BaMnS2(010) surface [Cmcm, no. 63], top layer S, then Ba by r2SCAN+rVV10 => specific surface energy 0.78 J m-2
BaMg3TiN4 [Cm], Ti vacancy, in the growth that favours it most by r2SCAN with HSE06 band edges (remark: further charges may be stable) => defect formation energy at the valence band maximum (q = -4) 12.44 eV